Compound  Space group  System  Method  Density of states within about 0.2 eV of the Fermi energy [states/eV per atom]
Pd2In3  P-3m1  (10-10) surface, 12.0 Å film  optB86b-vdW  0.392
Ti₃MoN₂ (titanium molybdenum nitride)  No. 44  (1 0 0)-oriented surface, d_slab = 4.1 Å  LDA  0.817